compound; system; theory; remark; result
the gas-phase reaction Zn(OEt)2 + H2S → Zn(OEt)(SH) + EtOH; -; ωB97M(2)//PBE0-D3(BJ); not checked against measurements; 298 K reaction enthalpy -56.0 kJ/mol
the gas-phase reaction Lu(NEtMe)3 → LuH(NEtMe)2 + MeN=CHMe; -; PBE0-D3(BJ); not checked against measurements; "298 K reaction enthalpy 183.0 kJ/mol; molar reaction entropy Δ_rS_m at 298 K and 1 bar 197 J/(mol K)"
gas-phase reaction Zr(NEt2)4 + NH3 → Zr(NH2)(NEt2)3 + HNEt2; -; ωB97M-V//PBE0-D3(BJ); not checked against measurements; "298 K reaction enthalpy -2.3 kJ/mol; reaction Gibbs free energy at 298 K and 1 bar -16 kJ/mol; reaction Gibbs free energy at 500 K and 1 bar -27 kJ/mol; reaction Gibbs free energy at 700 K and 1 bar -39 kJ/mol"
gas-phase reaction AlH2Br → AlH2 + Br; -; rev-vdW-DF2//PBE0-D3(BJ); not checked against measurements; ΔHr(T = 298 K) 416.8 kJ/mol
gas-phase reaction Ca(acac)2 + H2O → Ca(OH)(acac) + Hacac; acac: acetylacetonato; ωB97M(2)//PBE0-D3(BJ); not checked against measurements; 298 K reaction enthalpy 128.2 kJ/mol
gas-phase reaction GaMe2(StBu) → GaMe2(SH) + Me2C=CH2; -; r²SCAN-D4//PBE0-D3(BJ); not checked against measurements; 298 K reaction enthalpy 65.6 kJ/mol
gas-phase silylation reaction MoOF4 + SiH4 → MoO(SiH3)F3 + HF; -; r²SCAN-D4//ωB97X-D3(BJ); not checked against measurements; ΔHr(T = 298 K) 115.3 kJ/mol
gas-phase reaction Al(CH3)2Br → Al(CH3)2 + Br; -; PBE0-D3(BJ); not checked against measurements; "ΔHr(T = 298 K) 433.1 kJ/mol; ΔrS at 298 K, 1 bar 123 J/(mol K)"